At the r²SCAN with independent particles and HSE06's gap level, GePN3 [Cc] shows a reciprocal dispersive power of 40.2, a polarization anisotropy of the absorption onset of 0.48 eV, an ion-clamped dielectric constant within the independent-particle approximation (IPA) of 4.04, a photovoltaic efficiency limit for an absorber thickness of 500 nm of 0.0 % and an absorption coefficient at 589 nm of 0.00 per μm.